Computed values

Crystal & Case & Method & Remark & Quadrupole coupling C_Q of ¹¹⁵In [MHz] \\
\hline
InGaZnO$_{4}$ (amorphous) & In atom (bonded to 6 O; 3.41 Å from the defect) at interstitial H (charge -1; as a hydroxyl; nearest metals Zn at 2.6 Å, Zn at 2.7 Å, In at 2.7 Å, Ga at 3.1 Å and Ga at 3.3 Å) & LAK on r2SCAN geometries & such values missed their lab check, which had only other elements; a learned potential made the glass; metals trap two of the electrons, and in HSE06 such forms are almost never as stable as charge +1; includes a lasting rearrangement of the glass & -136 \\